Calculations on ordered Pd2Si0.5Ge0.5 (space group Imma) with PBEsol yield a bulk modulus B of 181 GPa.
Calculations on Ga2SbSe (space group P4/mmm) with HSE06 yield a V/N of 22 Å3/atom.
With MEAM (force field), we obtain for FeCo2 (space group C2/c) a lowest optical-branch frequency at the BZ center (negative for an imaginary mode) of 113.7 1/cm.
With HSE06, we obtain for Zn2SnSiO6 (space group R3) (+3.6% biaxial strain in the (11-20) plane, other dimensions held) a calculated E_gap of 3.2 eV.
Calculations on HgZnMg4O6 (space group C2/m) with BEEF-vdW (remark: doubtful: the cell and its end members may not have kept one structure) yield an enthalpy of mixing ΔH_mix from the C2/m end members Mg5HgO6 and Zn5HgO6 of -3.001 meV atom⁻¹.
Calculations on AlAuPdZr (space group Imm2) with LDA yield a N(E) within ~0.4 eV of EF of 0.456 states/eV per atom.
Calculations on AuInPd2 (space group P4/mmm) with r2SCAN yield a N(E) within ~0.2 eV of EF of 0.282 states/eV per atom.
Calculations on AlCuRhTi (space group F-43m) with PBEsol yield a lowest optical-branch frequency at the BZ center (negative for an imaginary mode) of 116.7 1/cm, an electron-phonon coupling constant λ of 0.598 and an electronic mean free path ℓ at 300 K of 2.255 nm.